K2MnCl4Br2 in I4/mmm by r²SCAN (remark: doubtful) => hole mass (harmonic mean over directions) 1.182 m_e